Computed values

crystal	case	functional	remark	result
a-Ga-Zn-O (cation ratio Ga:Zn = 2:1)	O atom (bonded to 2 Ga and 1 Zn; 3.38 Å from the defect) at interstitial H (charge -1; as a hydroxyl; nearest metals Zn at 2.3 Å, Ga at 2.4 Å, Zn at 2.9 Å, Ga at 2.9 Å and Ga at 3.1 Å)	LAK on r2SCAN geometries	such values missed their lab check; a learned potential made the glass; metals trap two of the electrons; includes a lasting rearrangement of the glass	quadrupole coupling C_Q of ¹⁷O 4.83 MHz
a-In-Ga-O (cation ratio In:Ga = 1:1)	O atom (bonded to 1 In and 2 Ga at 1.84 to 2.18 Å), defect-free, quenched sample 5	DFT (r2SCAN)	such values missed their lab check; a learned potential made the glass	quadrupole coupling C_Q of ¹⁷O 5.15 MHz; field-gradient asymmetry η 0.19